DFT results

| crystal | symmetry | case | theory | result |
|---|---|---|---|---|
| SnZnRh4Sc2 | R-3m | Al on the Zn site (Al_Zn), substituted fraction x = 1/4 | DFT-r2SCAN | energy of substitution -0.97 eV |
| AsP | C2/m | 2D form, N = 5 layers | mBEEF | density of states N(E) averaged over approximately E_F ± 0.2 eV 0.089 states/eV per atom |
| Ag5Au4Pd | P4/mmm | neutral Ag-site vacancy (V_Ag) (site 2 of 3), 40 atoms per supercell | DFT-PBEsol | density of states N(E) averaged over approximately E_F ± 0.4 eV 0.347 states/eV per atom |
| copper cadmium germanium selenide | Pc | Al on the Cd site (Al_Cd), substituted fraction x = 1/4 | DFT-HSE06 | calculated energy of the lowest unoccupied state relative to the highest occupied state 0.000 eV |